Calculated properties

## Mo(110) with adsorbed CCCHCHCC
rev-vdW-DF2 results
shortest bond from adsorbate C to surface Mo: 2.05 Å
longest C-C bond length within the adsorbate: 1.46 Å
longest C-H bond length within the adsorbate: 1.10 Å